When the neutral point defect V_Sc (next to 4 S and 2 Se) in S3 Sc4 Se1 (Pm-3m, #221) (32-atom cell, chemical potentials of the pure elements) is calculated with HSE06 hybrid DFT (remark: doubtful: it includes the strain energy of another functional's geometry), the energy of formation is 0.20 eV.
When the point defect Fe_W in β-WP2 (1-in-12 replacement) is calculated with HSE06 hybrid DFT, the substitutional energy is 1.51 eV.
We ran DFT (PBEsol) on a (110)-oriented Fe1 In1 Zr2 surface (P4/mmm, #123) (t_film = 11.1 Å) and found that its mean NN distance is 2.733 Å, its film thickness measured between the outermost atomic centers is 9.107 Å and its minimum nearest-neighbour distance is 2.495 Å.
We ran r²SCAN-L on O substituting for N in BaPdN (P42/mmc) (1 in 8) and found that its N(E) within ~0.4 eV of EF is 0.490 states/eV per atom.
We ran DFT (PBEsol) on Ba1 Co1 Si2 (Pmmn, #59) and found that its N(E) within ~0.2 eV of EF is 0.533 states/eV per atom, its G_Hill is 32.36 GPa, its aggregate Young's modulus Y (VRH) is 85.19 GPa, its ν (Hill average) is 0.316, its vL (polycrystal) is 4.752 km/s and its shear sound speed (polycrystalline) is 2.463 km/s.
We ran MVS on Al1 La2 O1 Sr1 (P4/mmm, #123) and found that its N(E) within ~0.4 eV of EF is 0.449 states/eV per atom.
We ran TM on a (100)-oriented Hg1 Mg1 Se2 surface (Pna21, #33) (t_film = 14.8 Å) and found that its electron affinity is 4.41 eV.
When the neutral point defect V_Ni (site 7 of 7) in Cr2 Ni13 (P-1, #2) (Ni-rich limit, 30-atom supercell) is calculated with r²SCAN+rVV10 (remark: doubtful: it includes the strain energy of another functional's geometry), the energy of formation is 0.31 eV.
When the neutral point defect Se_i in Hg3 S5 Se3 Zn5 (P3m1, #156) (48-atom cell, chemical potentials of the pure elements) is calculated with r²SCAN+D4, the energy of formation is 1.01 eV.
When a (010)-oriented Bi2 Ge2 Se5 surface (Cm, #8) (t_film = 8.6 Å) is calculated with TM, the electron affinity is 4.24 eV.
When a (110)-oriented Ir1 Y5 Zn4 surface (P4/mmm, #123) (t_film = 4.9 Å) is calculated with r2SCAN meta-GGA, the mean NN distance is 2.890 Å, the film thickness measured between the outermost atomic centers is 2.921 Å and the minimum nearest-neighbour distance is 2.748 Å.
When a (10-11)-oriented Pt2 Sn3 surface (R-3c, #167) (t_film = 11.1 Å) is calculated with r²SCAN+SOC (remark: doubtful), the N(E) within ~0.2 eV of EF is 0.509 states/eV per atom.
When Ge1 Sc2 Si1 Ti2 (Imma, #74) is calculated with MS-PBEl (remark: doubtful: it includes the strain energy of another functional's geometry), the mixing energy relative to ScTiSi and ScTiGe in the P4/nmm structure is 0.108 meV/atom.
We ran MACE-MPA-0 (machine-learned potential) on Ti4NiCu (P4/mmm) and found that its G_Hill is 53.36 GPa, its aggregate Young's modulus Y (VRH) is 142.8 GPa, its elastic stiffness constant C11 is 208.7 GPa, its elastic stiffness constant C12 is 95.73 GPa, its elastic stiffness constant C13 is 132.1 GPa and its elastic stiffness constant C33 is 187.9 GPa.
We ran DFT (PBEsol) on Cd1 Se4 Te1 Zn4 (C2, #5) and found that its volume per atom is 24.5 A^3/atom.
We ran HSE06 hybrid DFT on the (100) surface of Cs3ReO4 (I-42m) (16.8 Å film) and found that its theoretical Eg (direct) is 2.048 eV.